Calculated properties

HSE06 ΔSCF on r²SCAN+rVV10 geometries run on bare m-ZrO₂(1̄11) surface, surface Zr atom (bonded to 7 O, and to S of the adsorbate; 1.5 Å below the adsorbate-free surface's top heavy atom) beside reacted MeSH (split into CH3S (on Zr) and H (on O)), coverage 0.75 per nm² (remark: its lab check passed, but had no case like this; its calibration, in a metal, may not carry over; other products may be lower; less sure for a transition metal in a compound) finished: BE(Zr 3d5/2) relative to E_vac of the surface prior to adsorption (single-line experimental calibration) = 186.79 eV